| compound | symmetry | functional | shear modulus [GPa] | Young's modulus [GPa] | experiment |
|---|---|---|---|---|---|
| YScTe2S2 | P1 | DFT (r2SCAN) | 25 | 62 | - |
| Ba2Ge3O8 | P-3, #147 | DFT (r2SCAN) | 37 | 97 | - |
| MgSnB2O6 | R-3, #148 | DFT (r2SCAN) | 91 | 228 | - |
| TlAlTiSiO6 | I41/a | r2SCAN+U | 18 | 45 | - |
| InGaSe3 (indium gallium selenide) | R3m, #160 | r2SCAN+rVV10 | 20 | 51 | - |
| ScLiSb4O8 | P-4b2, #117 | r2SCAN+rVV10 | 17 | 46 | - |
| MgBeSiS4 | I-4 | DFT (r2SCAN) | 26 | 68 | - |
| intermetallic KSrBi | Pnma, #62 | DFT (r2SCAN) | 10 | 26 | - |
| intermetallic Fe2Co | P4/mmm, #123 | DFT (r2SCAN) | 107 | 271 | - |
| CuBe2CoO4 (copper beryllium cobalt oxide) | R-3m, #166 | r2SCAN+U | 106 | 273 | - |
| PtTe (platinum telluride) | R-3m, #166 | r2SCAN+rVV10 | 29 | 76 | - |
| intermetallic InBi | P4/nmm, #129 | r2SCAN+rVV10 | 17 | 45 | - |
| ordered Mg0.5Cd0.5Sb2 | C2, #5 | r2SCAN+rVV10 | 15 | 40 | - |
| intermetallic AgCd3 | I4/mmm, #139 | DFT (r2SCAN) | 9 | 26 | - |
| LuCuO3 (lutetium copper oxide) | Pnma, #62 | r2SCAN+U+rVV10 | 91 | 237 | - |
| LiNbB4 | P6/mmm | DFT (r2SCAN) | 121 | 287 | - |
| intermetallic RuRhIn2 | Fm-3m, #225 | r2SCAN+rVV10 | 90.4 | 233 | - |
| intermetallic NbFeRuAl | P4/nmm, #129 | DFT (r2SCAN) | 139 | 348 | - |
| LuPd2Ag2 | C2/m | DFT (r2SCAN) | 32 | 89 | - |
| ZrTa2C2 (zirconium tantalum carbide) | Immm, #71 | DFT (r2SCAN) | 143 | 352 | - |
| CoAlSi6 (cobalt aluminum silicide) | R-3, #148 | DFT (r2SCAN) | 99 | 235 | - |
| intermetallic La3AuIn2 | P-3m1, #164 | DFT (r2SCAN) | 9 | 25 | - |
| MgO2 (magnesium oxide) | P-6m2, #187 | DFT (r2SCAN) | 59 | 155 | - |
| Rb5SnP3 | Pnma | DFT (r2SCAN) | 7 | 19 | - |
| ordered Ga0.5Al0.5I2 | Pna21, #33 | DFT (r2SCAN) | 4 | 9 | - |
| MoW2Ti2ScC6 | P63/mmc, #194 | DFT (r2SCAN) | 192 | 476 | - |
| TlPb2InSe4 (thallium lead indium selenide) | C2/m, #12 | DFT (r2SCAN) | 17 | 43 | - |
| Y4N3S | R-3m, #166 | r2SCAN+rVV10 | 104 | 252 | - |
| NiBe2 | Fd-3m | DFT-PBEsol | 116 | 284 | - |
| CrV3N4 (chromium vanadium nitride) | P-6m2, #187 | DFT (r2SCAN) | 283 | 673 | - |
| ScAlF6 (scandium aluminum fluoride) | R-3, #148 | DFT (r2SCAN) | 39 | 74 | - |
| orthorhombic I TiO2 | - | r2SCAN+U | 123 | 317 | TiO2 (phase not stated): shear modulus 111.5 GPa (ceramic, pore-free), Young's modulus 283 GPa (298 K, isotropic average from single-crystal elastic constants) |